Computed values

Compound  Space group  System  Functional  Remark  ⁷³Ge Fermi contact hyperfine interaction [MHz]  Anisotropic ⁷³Ge hyperfine coupling constant b (A∥ = a + 2b) [MHz]
Ge  -  C_Ge–S_Ge, at the measured lattice, charge +1, spin 1/2, about C3v symmetry, nucleus: Ge with 4 Ge at 2.45 Å, 7.49 Å from the atom with the most spin, mean of 3 alike  r2SCAN on HSE06 geometries  the isotropic part lacks core polarization  -1.74  -0.40
rutile GeO2  P42/mnm, no. 136  Tc_Ge defect, charge -1, spin 1, about D2h symmetry, nucleus: Ge with 6 O at 1.85 to 1.93 Å, 3.42 Å from the atom with the most spin, mean of 4 alike  r2SCAN on HSE06 geometries  rough, as it's sensitive to the k-mesh; the isotropic part lacks core polarization  5.50  -0.05